AuAl (Pnma, no. 62) by DFT-PBEsol => formation energy -0.43 eV/atom; vs measured: AuAl (phase not stated): formation enthalpy = -18.5 kcal/mol (298 K)
ScHfB<sub>4</sub> (Immm, no. 71) by DFT (LDA) (remark: doubtful: it includes the strain energy of another functional's geometry) => formation energy -1.02 eV/atom
D019 Ti3Ga (P63/mmc) by PET-OMat-S (machine-learned potential) => formation energy -0.32 eV/atom
TiZrIn (P63/mmc) by DFT-HSE06 => formation energy -0.24 eV/atom
HfSTe (C2/m, no. 12) by DFT-HSE06 (remark: doubtful: it includes the strain energy of another functional's geometry) => formation energy -1.36 eV/atom
Y6AsPS4 (C2/m) by DFT-r2SCAN => formation energy -2.19 eV/atom
ordered Mg<sub>0.25</sub>Cd<sub>0.75</sub>Te (I-42m, no. 121) by MS1 => formation energy -0.58 eV/atom
BaSr<sub>2</sub>Zn (P4mm, no. 99) by DFT-r2SCAN => formation energy -0.09 eV/atom
MgZnCdSe<sub>3</sub> (P2<sub>1</sub>, no. 4) by DFT-r2SCAN => formation energy -1.02 eV/atom
NiAlGe (P4/nmm, no. 129) by MACE-MPA-0 (machine-learned potential) => formation energy -0.35 eV/atom
HfNb<sub>3</sub>CN<sub>3</sub> (Pm-3m, no. 221) by DFT-PBEsol => formation energy -1.26 eV/atom
ordered Zn<sub>0.5</sub>Cd<sub>1.5</sub>OS (C2, no. 5) by DFT-HSE06 => formation energy -0.95 eV/atom
Ga3AlSb2PN (Pm) by DFT-HSE06 => formation energy -0.23 eV/atom
BaPbMgO<sub>2</sub>Br<sub>2</sub> (Cm, no. 8) by DFT-r2SCAN => formation energy -2.19 eV/atom
PdNiSn<sub>2</sub> (P4/mmm, no. 123) by DFT (LDA) (remark: doubtful: it includes the strain energy of another functional's geometry) => formation energy -0.15 eV/atom
LaIrPt (Imma, no. 74) by DFT-HSE06 => formation energy -0.98 eV/atom
MoTaNbAl<sub>9</sub> (Fmm2, no. 42) by GAM => formation energy -0.35 eV/atom
Sc<sub>5</sub>N<sub>4</sub> (R-3m, no. 166) by RPA@r²SCAN => formation energy -1.84 eV/atom
Sr6Cu2AuBi3 (Immm) by DFT (LDA) (remark: doubtful: it includes the strain energy of another functional's geometry) => formation energy -0.58 eV/atom
WTiS<sub>2</sub>Se<sub>2</sub> (P3m1, no. 156) by mBEEF (remark: doubtful: it includes the strain energy of another functional's geometry) => formation energy -0.85 eV/atom
LiLuAg (P-62m) by r²SCAN+SOC => formation energy -0.16 eV/atom
Rb<sub>2</sub>TlTaSe<sub>4</sub> (I-42m, no. 121) by rev-vdW-DF2 => formation energy -0.97 eV/atom
ordered Ba<sub>0.5</sub>Sr<sub>0.5</sub>CaSi (Pmn2<sub>1</sub>, no. 31) by DFT-HSE06 => formation energy -0.47 eV/atom
InAl<sub>2</sub>P<sub>2</sub>N (Imm2, no. 44) by SCAN+rVV10 => formation energy -0.68 eV/atom